DFT results

TlGaPAs (Pmm2) | DFT (PBEsol) | lowest ω_opt(Γ) (< 0 if imaginary) 48.78 cm-1
indium monosulfide, atomically thin sheet, using the InSe cell parameters | DFT (PBEsol) | lowest ω_opt(Γ) (< 0 if imaginary) 42.12 cm-1
La2ZnZr3O10 (I-4m2) | MACE-MPA-0 (machine-learned potential) | lowest ω_opt(Γ) (< 0 if imaginary) -118.3 cm-1
stannic oxide (Fd-3m) | DFT-LDA | lowest ω_opt(Γ) (< 0 if imaginary) -119.7 cm-1 | one-third of the trace of the high-frequency dielectric tensor 2.647 | n∞ (orientational average) 1.627 | extraordinary minus ordinary refractive index 0.000 [experiment: SnO2 (cassiterite (tetragonal), P42/mnm): size of the birefringence 0.096; SnO2 (rutile, P42/mnm): electronic permittivity 3.9; SnO2 (tetragonal, P42/mnm): refractive index 1.997 (293 K)]
Pb6S5Se (P-6m2) | PET-MAD-S 1.6 (machine-learned potential) | lowest ω_opt(Γ) (< 0 if imaginary) 20.56 cm-1
ordered Si0.5Sn0.5 (Pmma), -2% uniaxial deformation along [010] | DFT-LDA (remark: doubtful: the k-mesh, or the interpolation on it, may be too coarse) | lowest ω_opt(Γ) (< 0 if imaginary) -50.92 cm-1
GeGaInSe4 (I-4m2) | MACE-MPA-0 (machine-learned potential) | lowest ω_opt(Γ) (< 0 if imaginary) -126.9 cm-1
In2GaAlO6 (R3) | DFT (PBE) | lowest ω_opt(Γ) (< 0 if imaginary) 134.7 cm-1
Sc2Al3GaN6 (P4mm) | SevenNet-0 (machine-learned potential) | lowest ω_opt(Γ) (< 0 if imaginary) 52.15 cm-1
L10 titanium aluminide, +2% uniaxial deformation along [100] | DFT (PBEsol) | lowest ω_opt(Γ) (< 0 if imaginary) 271.4 cm-1
Mg2ZnO3 (P-3m1), -1% uniaxial deformation along [0001] | SevenNet-0 (machine-learned potential) | lowest ω_opt(Γ) (< 0 if imaginary) 137.7 cm-1
MgAgAs-type TiPtGe, (111)-plane biaxial strain: -0.5% | PET-MAD-S 1.6 (machine-learned potential) | lowest ω_opt(Γ) (< 0 if imaginary) 207.1 cm-1
yttrium platinum antimonide (F-43m) | DFT (PBE) | lowest ω_opt(Γ) (< 0 if imaginary) 122.3 cm-1
zinc telluride (P6422) | r2SCAN meta-GGA | lowest ω_opt(Γ) (< 0 if imaginary) 53.02 cm-1
ordered Ga0.2Al0.8As (Cm) | GFN1-xTB (tight binding) | lowest ω_opt(Γ) (< 0 if imaginary) 54.71 cm-1
Mg2HgZnS4 (Cm) | DFT (PBEsol) | lowest ω_opt(Γ) (< 0 if imaginary) 35.50 cm-1
Na4NiPdAs4 (C2/m) | PET-OMat-S (machine-learned potential) | lowest ω_opt(Γ) (< 0 if imaginary) 50.28 cm-1
disodium oxide (Pn-3m) | PET-OMat-S (machine-learned potential) | lowest ω_opt(Γ) (< 0 if imaginary) -47.15 cm-1
PdCoNi6 (R-3m) | SevenNet-l3i5 (machine-learned potential) | lowest ω_opt(Γ) (< 0 if imaginary) 72.51 cm-1
Sr2HfPbO6 (I4/m) | SevenNet-l3i5 (machine-learned potential) | lowest ω_opt(Γ) (< 0 if imaginary) -104.0 cm-1
akimotoite (magnesium metasilicate) (R-3), (0001)-plane biaxial strain: +3% | DFT (PBEsol) | lowest ω_opt(Γ) (< 0 if imaginary) 268.4 cm-1
wurtzite aluminum nitride (P63mc), (0001)-plane biaxial strain: -0.5% | MACE-MPA-0 (machine-learned potential) | lowest ω_opt(Γ) (< 0 if imaginary) 221.6 cm-1
KScHf2O6 (Pmm2) | MACE-MPA-0 (machine-learned potential) | lowest ω_opt(Γ) (< 0 if imaginary) 63.06 cm-1
Ti2MnSn (Fm-3m) | DFT (PBE) (remark: doubtful) | lowest ω_opt(Γ) (< 0 if imaginary) -37.65 cm-1
ordered Sn0.25Si0.75 (R3m) | AM05 | lowest ω_opt(Γ) (< 0 if imaginary) 75.28 cm-1
w-boron nitride, +2% uniaxial deformation along [0001] | DFT (PBEsol) | lowest ω_opt(Γ) (< 0 if imaginary) 465.6 cm-1 | one-third of the trace of the high-frequency dielectric tensor 4.678 [experiment: unstrained BN (cubic): electronic permittivity 4.5 (polycrystal, 298 K, hot-pressed compact of crystallites, infrared reflectivity oscillator analysis)]
argutite (germanium oxide), +1.5% [110] uniaxial strain, lateral dimensions fixed | PET-OMat-S (machine-learned potential) | lowest ω_opt(Γ) (< 0 if imaginary) 109.9 cm-1
TaNi2 (I4/mmm) | DFT (PBEsol) | lowest ω_opt(Γ) (< 0 if imaginary) 176.6 cm-1
WSiC2 (P3m1), (0001)-plane biaxial strain: +0.75% | DFT (PBE) | lowest ω_opt(Γ) (< 0 if imaginary) 155.3 cm-1
Be2RuPt (P4/mmm), at 8 GPa | DFT (PBE) (remark: doubtful) | lowest ω_opt(Γ) (< 0 if imaginary) 220.8 cm-1
As2TaNb3Ge4Sb2 (I4mm) | SevenNet-l3i5 (machine-learned potential) | lowest ω_opt(Γ) (< 0 if imaginary) 51.15 cm-1
baddeleyite-type hafnium dioxide | DFT (PBEsol) | lowest ω_opt(Γ) (< 0 if imaginary) 118.2 cm-1 | one-third of the trace of the high-frequency dielectric tensor 4.892 [experiment: HfO2 (phase not stated): electronic permittivity 4 (from refractive index squared)]